Computed values

1. tetragonal LaMg₂Zn₄ in No. 139: r2SCAN meta-GGA field gradient Vzz (La) 1.83 ×10²¹ V/m², field gradient's asymmetry (La) 0.00, quadrupole coupling size (La) 9.11 MHz, highest NQR line (La) 1.95 MHz, field gradient Vzz (Mg) -0.03 ×10²¹ V/m², field gradient Vzz (Zn) -2.10 ×10²¹ V/m²
2. orthorhombic AgScGeS₃ in No. 63: r2SCAN meta-GGA field gradient Vzz (Ge) -7.47 ×10²¹ V/m², field gradient's asymmetry (Ge) 1, quadrupole coupling size (Ge) 35.4 MHz, highest NQR line (Ge) 5.40 MHz